PBEsol predicts that a (100)-oriented surface of Nb-V compound Nb<sub>3</sub>V (space group Pmma, No. 51) (4.8 Å thick film) has an average DOS within approximately ±0.2 eV of the Fermi level of 0.931 states/eV per atom.

r2SCAN predicts that a (110)-oriented surface of Co-Pt-Ni compound CoPt<sub>2</sub>Ni (space group Pmmm, No. 47) (6.5 Å thick film) has an average DOS within approximately ±0.2 eV of the Fermi level of 0.825 states/eV per atom, a near-E<sub>F</sub> spin polarization of -57.02 % and a maximum local spin moment of 2.189 Bohr magnetons.